{"compound": "junction between In0.5Al0.25Ga0.25As and GaAsSb (Sb content 62.5%) grown on InP(001)", "method": "HSE06 + spin-orbit coupling", "Ec(GaAs0.375Sb0.625) - Ec(In0.5Al0.25Ga0.25As) [eV]": 0.279, "Ev(In0.5Al0.25Ga0.25As) - Ev(GaAs0.375Sb0.625) [eV]": -0.644, "calculated energy gap of In0.5Al0.25Ga0.25As [eV]": 1.01, "calculated energy gap of GaAs0.375Sb0.625 [eV]": 0.648}
{"compound": "tetragonal MnFeB2", "space_group": "I4_1md, No. 109", "method": "r2SCAN meta-GGA", "lattice mismatch strain on InP(001) (best symmetry-preserving match) [%]": 0.5, "minimum coincidence cell area A_min on InP(001) for misfit up to 2% [Å²]": 17, "lattice mismatch strain with InP(001) for the best simple match that retains symmetry [%]": 0.5, "in-plane strain for the best simple epitaxial match to (001)-oriented InP [%]": 0.5}
{"compound": "Y3Au deposited on amorphous ZrO2", "method": "r2SCAN meta-GGA", "remark": "a learned potential made the glass", "metal work function after separation from the dielectric [eV]": 3.13}
{"compound": "LiPd(10-11)/AlN(11-20) interface", "method": "r2SCAN+rVV10", "shortest interfacial contact distance [angstrom]": 1.88, "potential step due to the interface dipole [eV]": -0.375}
{"compound": "Fe(110) on TaN-ended TaN(0001) (ε-TaN structure)", "method": "r2SCAN+rVV10", "ideal work of separation [J m-2]": 3.25, "work of adhesion Wad (at most 2γ_metal) [J m-2]": 3.25, "θc [degrees]": 81.7, "film–substrate separation [angstrom]": 1.82}
{"compound": "AlMo on amorphous HfO2", "method": "r2SCAN meta-GGA", "remark": "a learned potential made the glass; this method failed a lab check: effective work function on HfO₂", "effective gate work function φm,eff [eV]": 3.69}
{"compound": "Fm-3m Ar(100) on Pnna GeAsSe(001)", "method": "r2SCAN+rVV10 with HSE06 band edges", "Ev(Ar) - Ev(GeAsSe) [eV]": -4.95, "Ec(Ar) - Ec(GeAsSe) [eV]": 3.19}
{"compound": "P63/mmc Cr2AlC(0001) on Fm-3m CaO(100)", "method": "r2SCAN+rVV10 with HSE06 band edges", "remark": "this method failed a lab check: a barrier's change between two metals on one substrate", "φBn [eV]": 1.77, "φBp [eV]": 3.54}
{"compound": "I4/mmm In(001) on I-42d AgGaS2(110)", "method": "r2SCAN+rVV10", "remark": "this method failed a lab check: work of separation", "ideal work of separation [J m-2]": 0.628}
{"compound": "SrO2(001)/KrF2(101) interface", "method": "r2SCAN+rVV10", "ideal work of separation [J m-2]": 0.554, "shortest interfacial contact distance [angstrom]": 2.21, "potential step due to the interface dipole [eV]": -2.78}
{"compound": "Al(111)/PbO(100) interface", "method": "r2SCAN+rVV10", "remark": "this method failed a lab check: work of separation", "ideal work of separation [J m-2]": 0.429}
{"compound": "hexagonal Y3NiRh2Al3", "space_group": "P-62m, No. 189", "method": "DFT (PBEsol)", "bulk modulus B0 [GPa]": 111}
{"compound": "Tl(0001)/antifluorite-type Li2O(111)", "method": "r2SCAN+rVV10", "remark": "this method failed a lab check: a work of adhesion's change between two substrates", "ideal work of separation [J m-2]": 0.360, "work of adhesion Wad (at most 2γ_metal) [J m-2]": 0.357, "θc [degrees]": 104}
{"compound": "B(10-11) with a GaSb(111)A overlayer", "method": "r2SCAN+rVV10 with HSE06 band edges", "Ev(GaSb) - Ev(B) [eV]": -0.0379, "Ec(GaSb) - Ec(B) [eV]": -1.48}
{"compound": "BPO4(100)/SiC(100) [F-43m] interface", "method": "r2SCAN+rVV10", "shortest interfacial contact distance [angstrom]": 1.34}
{"compound": "PdSe2 on HfSe2", "method": "r2SCAN+rVV10 with HSE06 band edges", "remark": "this method failed a lab check: barrier for holes", "Ev(HfSe2) - Ev(PdSe2) [eV]": 0.109}
{"compound": "SnO(001) with a HgI2(001) overlayer", "method": "r2SCAN+rVV10 with HSE06 band edges", "Ev(HgI2) - Ev(SnO) [eV]": -1.65, "Ec(HgI2) - Ec(SnO) [eV]": -0.120}
{"compound": "amorphous Al2Si2O7/GaN interface", "method": "dielectric-dependent PBE0", "remark": "a learned potential made the glass", "calculated Eg,ins [eV]": 8.55}
{"compound": "MgAl2O4(111)/Al5C3N(0001) interface", "method": "r2SCAN+rVV10", "ideal work of separation [J m-2]": 1.96, "shortest interfacial contact distance [angstrom]": 1.91, "potential step due to the interface dipole [eV]": -1.93}
{"compound": "junction between SiGe (Ge content 81.25%) and SiGe (Ge content 3.125%) grown on Si(001)", "method": "HSE06 + spin-orbit coupling", "Ec(Si0.96875Ge0.03125) - Ec(Si0.1875Ge0.8125) [eV]": -0.291, "Ev(Si0.1875Ge0.8125) - Ev(Si0.96875Ge0.03125) [eV]": 0.818, "calculated energy gap of Si0.1875Ge0.8125 [eV]": 0.571, "calculated energy gap of Si0.96875Ge0.03125 [eV]": 1.10}
{"compound": "I4/mmm La2BiO2(101) on Fm-3m Na2Te(110)", "method": "r2SCAN+rVV10", "shortest interfacial contact distance [angstrom]": 2.16, "potential step due to the interface dipole [eV]": -0.259}
{"compound": "hexagonal Co(10-11)/MgTiO3(0001) interface, fit 2", "method": "r2SCAN+rVV10", "remark": "this method failed a lab check: work of separation", "ideal work of separation [J m-2]": 1.31}
{"compound": "Fm-3m TaN(100) on Fm-3m Co(111), fit 2", "method": "r2SCAN+rVV10", "ideal work of separation [J m-2]": 3.14, "shortest interfacial contact distance [angstrom]": 2.47, "contact potential difference Φ(TaN) − Φ(Co) [eV]": -1.97}
{"compound": "Pnma CaZrO3(100) on Fddd Sc2Se3(001)", "method": "r2SCAN+rVV10 with HSE06 band edges", "Ev(CaZrO3) - Ev(Sc2Se3) [eV]": -2.37, "Ec(CaZrO3) - Ec(Sc2Se3) [eV]": 2.01}